Simulation summary

When a Pb3Si5(11-20) slab (R3m, #160) (slab thickness = 8.6 Å) is calculated with DFT-PBE, the calculated band gap is 0.00 eV.
When SnGeSb2Te5 (Cm, #8) is calculated with SevenNet-l3i5 (machine-learned potential), the lowest zone-center optical phonon frequency (negative if imaginary) is -62.45 cm^-1.
When BiSbI6 (P312, #149) is calculated with PBE+D3(BJ), the lattice parameter a is 7.442 Å, the c-axis lattice parameter is 6.909 Å, the calculated density is 5.473 g/cm3, the average distance from each atom to its closest neighbor is 3.043 Å and the mean spacing of neighbouring layers is 6.909 Å.
We ran PET-MAD-S 1.6 (machine-learned potential) on ZrTi5N6 (C2/m, #12) and found that its lowest zone-center optical phonon frequency (negative if imaginary) is 161.5 cm^-1.
We ran DFT (r2SCAN) on a Hg substitutional on Ga (Hg_Ga) (site 2 of 2) in Ga2AlN3 (P3m1, #156) (site fraction 1/8) (remark: doubtful: it includes the strain energy of another functional's geometry) and found that its substitutional energy is 5.40 eV.
When TiGe2O6 (C2, #5) is calculated with PBE+U, the electron band mass is 1.08 m₀.
When an ordered NiGe0.5Si0.5(001) slab (P2_1/m, #11) (slab thickness = 11.3 Å) is calculated with DFT-PBEsol, the E_vac − E_F is 4.50 eV.
We ran DFT (r2SCAN) on a Sb substitutional on Ta (Sb_Ta) in TiTaCN (R3m, #160) (site fraction 1/7) and found that its electronic DOS in a window of about ±0.4 eV centered on the Fermi energy is 0.307 states/eV per atom.
We ran DFT (LDA) on a CV2(010) slab (Pbcn, #60) (slab thickness = 5.7 Å) and found that its electronic DOS in a window of about ±0.2 eV centered on the Fermi energy is 1.038 states/eV per atom.
We ran PW91 on the (010) surface of alpha-Bi2Pd (C2/m) (6.5 Å film) (remark: doubtful: it includes the strain energy of another functional's geometry) and found that its surface energy per unit area is 0.62 J m-2.
When a sheet of Mo3Se2S4 (P1) (1 layer) is calculated with HSE06@PBE, the electron affinity χ is 3.55 eV.
When a (110) slab of sinoite (disilicon dinitride oxide) (slab thickness = 18.8 Å) is calculated with DFT-PBEsol, the calculated minimum vertical band gap is 3.960 eV.
When Rb4Cl3F (Pm-3m) is calculated with DFT-PBEsol, the volume is 32.6 Å³/atom.
When a neutral B vacancy in LaB6 (Pm-3m) (28-atom cell) is calculated with DFT (r2SCAN), the electronic DOS in a window of about ±0.4 eV centered on the Fermi energy is 0.162 states/eV per atom.
When a (100)-oriented film of NbWGe2Si2 (thickness t ≈ 12 Å (ordered-cell indices), Hf substitution at the outermost Ge sites) is calculated with DFT (LDA), the electronic DOS in a window of about ±0.2 eV centered on the Fermi energy is 0.557 states/eV per atom.
We ran DFT-PBEsol on SbFeO3 (R3c, #161) and found that its highest spin moment of any atom is 3.624 μ_B.
When Ga substituting for B in zinc-blende BP (F-43m) (1 in 27) is calculated with hybrid DFT (HSE06), the calculated maximum gap around the Fermi energy is 1.866 eV and the calculated E_LUMO − E_HOMO is 1.866 eV. In experiments on undoped BP (adamantine, F-43m), the band gap is 2.0 eV (300 K).
When the (100) surface of MnP-type NiSi (Pnma) (7.6 Å film) is calculated with DFT-PBEsol, the average distance from each atom to its closest neighbor is 2.263 Å, the z_max − z_min of the slab's atomic positions is 6.621 Å and the shortest nearest-neighbor distance is 2.230 Å.
When a P substitutional on Ge (P_Ge) (next to 1 Si and 3 Sn) in Sn2SiGe3 (P3m1, #156) (site fraction 1/12) is calculated with DFT-PBEsol, the lattice parameter a is 4.184 Å, the c-axis lattice parameter is 10.27 Å, the average bond length at the dopant site (4 nearest neighbors) is 2.530 Å and the relative variation of the volume per atom is -0.406 %.
When Sn2S3Se (Cm) is calculated with PBEsol+D3(BJ) (remark: doubtful), the electron band mass is 0.34 m₀.
We ran DFT (LDA) on a N substitutional on C (N_C) (next to 1 Hf and 3 Mo) in MoHf2C3 (P6_3mc, #186) (x_N = 16.7%) (remark: doubtful: the average over energy may be far from the value at the Fermi level itself, and can even change the other way) and found that its electronic DOS in a window of about ±0.4 eV centered on the Fermi energy is 0.641 states/eV per atom.
When Ge3Si2C (Imm2, #44) is calculated with PBE+D3, the volume is 18.2 Å³/atom.
We ran HSE06@PBE on the (001) surface of CsI3 (Pnma) (15.1 Å film) and found that its electron affinity χ is 3.82 eV.
We ran HSE06@PBE on a Rh2O3(II)-type indium oxide(100) slab (slab thickness = 16.0 Å) and found that its electron affinity χ is 4.76 eV. Experiment gives In2O3 (Ia-3) an electron affinity of 4.5 eV.